According to r²SCAN+rVV10, a (110)-oriented chalcopyrite silver indium telluride surface (AgInTe2-terminated, with AgInTe2 beneath) has an average surface stress (fxx + fyy)/2 (positive in tension) of 0.5 N/m.

At the r2SCAN level, the (11-20) surface of SmMo6S8 (space group R-3) (ending in half a plane of S over half a plane of S and Mo) shows an E_vac − EF of 5.21 eV.

According to r2SCAN, the (211) surface of In3SeS3 (space group I-43m) (ending in half a plane of S over In3SeS3) has an E_vac − EF of 4.84 eV.

According to r²SCAN with HSE06 band edges, Zn(As) in trigonal SrZn2As2 (space group P-3m1) (growth conditions giving the lowest defect formation energy) has an E_f(q = -3, EF = E_VBM) of 5.19 eV.

According to r2SCAN, neutral V(S) in cubic AgCr2S4 (space group Fd-3m) (S-rich) has an E_form of 1.43 eV.

According to r2SCAN, a (110)-oriented tetragonal AlZrSbO6 surface (space group P42nm) (terminated by 2 O, with O beneath, from the bulk band edges) has an electron affinity χ of 4.69 eV.

At the r²SCAN+rVV10 with HSE06 band edges level, F(S) in kermesite (antimony oxysulfide) (2i, frac. coords. 0.49 0.21 0.81, growth conditions minimizing the defect's E_form) shows an E_f(q = +1, EF = E_VBM) of -0.94 eV and an E_f(q = -1, EF = E_VBM) of 2.52 eV.

At the r²SCAN with HSE06 band edges level, S on Cl's site in Tm4O4(BO3)Cl (space group P21/c) (in the growth that favours it most) shows an E_f(q = +3, EF = E_VBM) of -2.08 eV, an E_f(q = +2, EF = E_VBM) of -0.69 eV, an E_f(q = +1, EF = E_VBM) of -0.09 eV, an E_f(q = 0, EF = E_VBM) of 1.59 eV and an E_f(q = -1, EF = E_VBM) of 3.68 eV.